DFT (LDA) run on ordered TiSi0.5Ge0.5, (100)-cut slab, about 7 Å thick (on the ordered crystal's own axes) finished: density of states within about 0.2 eV of the Fermi energy = 0.730 states/eV per atom
DFT-PBE run on SnCu intermetallic, (10-10)-cut slab, about 7 Å thick, with Ta for the outermost Sn finished: density of states within about 0.2 eV of the Fermi energy = 1.101 states/eV per atom
PBEsol+SOC run on molybdenum germanide MoGe2, (001)-cut slab, about 12 Å thick, with Si for the outermost Ge finished: density of states within about 0.2 eV of the Fermi energy = 0.540 states/eV per atom
DFT-PBE run on Nb3Mo4 intermetallic (C2/m), (001) facet, 7.1 Å film finished: density of states within about 0.2 eV of the Fermi energy = 1.052 states/eV per atom